Cu (Fm-3m), atomic I_ads on the (111) face, stepped (557) face without reconstruction, close-packed A ledges with square microfacets, 12.4 Å terrace width, one I adatom per 7.6 Å of ledge, sitting in an hcp hollow halfway across the terrace and binding 3 terrace Cu atoms | DFT (PBEsol) (remark: converged only to about 0.04 eV) | work function change relative to the clean surface -0.14 eV